(101)-oriented Al4Ta2Zr surface [I4/mmm], 12.6 Å film by mTASK -> density of electronic states g(E) within roughly 0.2 eV on either side of the Fermi level 0.418 states/eV per atom
ZrFe6Ge6 [P6/mmm], (10-11) surface, 3.8 Å film by r²SCAN (remark: not the ground state) -> density of electronic states g(E) within roughly 0.2 eV on either side of the Fermi level 0.531 states/eV per atom, spin polarization near the Fermi level -12.53 %, maximum local spin moment 3.020 μ_B
(100)-oriented La4SrTe5 surface [I4/mmm], 9.1 Å film by GGA-PBEsol -> density of electronic states g(E) within roughly 0.2 eV on either side of the Fermi level 0.710 states/eV per atom
(001)-oriented Au3Y surface [Pmmn], 15.3 Å film by r²SCAN -> density of electronic states g(E) within roughly 0.2 eV on either side of the Fermi level 0.473 states/eV per atom
(110)-oriented AlCoIrMn surface [F-43m], 6.2 Å film by r²SCAN -> density of electronic states g(E) within roughly 0.2 eV on either side of the Fermi level 0.667 states/eV per atom, spin polarization near the Fermi level -4.22 %, maximum local spin moment 3.870 μ_B
OsKOBr4 [C2/m], atomically thin sheet, 1 layer by r²SCAN+D3(BJ) (remark: doubtful) -> density of electronic states g(E) within roughly 0.2 eV on either side of the Fermi level 0.820 states/eV per atom, maximum local spin moment 0.000 μ_B, spin polarization near the Fermi level -43.50 %
(101)-oriented Al4AuPd surface [P4/mmm], 3.4 Å film by LDA (remark: doubtful) -> density of electronic states g(E) within roughly 0.2 eV on either side of the Fermi level 0.403 states/eV per atom
MoPd2 [Cmcm], (100) surface, 4.1 Å film by LDA -> density of electronic states g(E) within roughly 0.2 eV on either side of the Fermi level 1.542 states/eV per atom
(110)-oriented ZnIr2Zr surface [Fm-3m], 8.9 Å film by r²SCAN -> density of electronic states g(E) within roughly 0.2 eV on either side of the Fermi level 0.429 states/eV per atom
(001)-oriented PtRuTa2 surface [C2/m], 14.5 Å film by GGA-PBEsol -> density of electronic states g(E) within roughly 0.2 eV on either side of the Fermi level 0.855 states/eV per atom
(110)-oriented Ni3Ti2Si4 surface [Cmce], 9.4 Å film by WC -> density of electronic states g(E) within roughly 0.2 eV on either side of the Fermi level 0.464 states/eV per atom
MoZrO4 [Cmmm] by r²SCAN -> density of electronic states g(E) within roughly 0.2 eV on either side of the Fermi level 0.235 states/eV per atom, spin polarization near the Fermi level 100 %, maximum local spin moment 1.325 μ_B